Within dielectric-dependent range-separated hybrid r2SCAN, antimony atom replacing molybdenum in a free-standing 2H-MoSe2 monolayer is found to have a stable charge state, max. of 1 e and a minimum stable defect charge q_min of -1 e. Within r2SCAN with HSE06 band edges, silver at a substitutional site in alpha-germanium (remark: a charge may not be stable; a further charge may be stable; this method missed its lab check) is found to have a most positive stable charge of 1 e and a lowest stable charge state q of -2 e. Within HSE06, interstitial F in 4H-SiC (P63mc) (remark: a lower state may be missing; this method missed its lab check) is found to have a most positive stable charge of 1 e and a lowest stable charge state q of -1 e. Within HSE06, interstitial phosphorus in zinc-blende gallium arsenide (remark: a lower state may be missing; this method missed its lab check) is found to have a most positive stable charge of 1 e and a lowest stable charge state q of -1 e. W on B's site in zinc-blende BP (F-43m) was studied in HSE06, where its most positive stable charge equals 1 e and its lowest stable charge state q equals -1 e. Within DD-RSH-CAM, a magnesium dopant on a germanium site in GeSi3 (P-4m2, no. 115) (alloy with an ordered atomic arrangement) (remark: this method missed its lab check) is found to have a most positive stable charge of 0.00 e. Within HSE06, an arsenic dopant on an yttrium site in bixbyite yttrium oxide (Wyckoff 8a site, 6-fold coordinated by O, mean neighbour distance 2.28 Å) is found to have a most positive stable charge of 2 e and a lowest stable charge state q of -2 e. Cu on Zr's site in free-standing monolayer 1T-ZrS2 was studied in HSE06 (remark: a further charge may be stable; a charge is only barely stable), where its stable charge state, max. equals 2 e and its minimum stable defect charge q_min equals -2 e. As on O's site in HfO2 (P42/nmc) was studied in r2SCAN with HSE06 band edges (remark: a further charge may be stable; this method missed its lab check), where its most positive stable charge equals 7 e and its lowest stable charge state q equals -1 e. Pt on Ti's site in anatase TiO2 (I41/amd) was studied in r2SCAN with HSE06 band edges (remark: the carriers may be the host's own; a charge may not be stable), where its most positive stable charge equals 4 e. Interstitial zinc in monoclinic gallium oxide was studied in r2SCAN with HSE06 band edges (remark: a further charge may be stable; a lower state may be missing), where its most positive stable charge equals 2 e and its lowest stable charge state q equals 0.00 e. Within r2SCAN+rVV10 with HSE06 band edges, a sodium dopant on an aluminum site in In3AlAs4 (P-43m, no. 215) (alloy with an ordered atomic arrangement) (remark: a further charge may be stable) is found to have a most positive stable charge of 0.00 e and a lowest stable charge state q of -2 e. Within r2SCAN+rVV10 with HSE06 band edges, H on Se's site in γ-InSe (R3m) (on the 3a site with 3 In neighbours at a mean 2.65 Å) (remark: a further charge may be stable; this method missed its lab check) is found to have a most positive stable charge of 1 e and a lowest stable charge state q of -1 e. A lanthanum dopant on an aluminum site in wurtzite aluminum nitride was studied in HSE06, where its most positive stable charge equals 1 e and its lowest stable charge state q equals 0.00 e. Within DD-RSH-CAM, a titanium dopant on a boron site in boron nitride (BN) (F-43m, no. 216) (remark: this method missed its lab check) is found to have a most positive stable charge of 1 e and a lowest stable charge state q of -1 e. W on Zn's site in ZnTe (F-43m) was studied in r2SCAN+rVV10 with HSE06 band edges (remark: a further charge may be stable), where its most positive stable charge equals 2 e.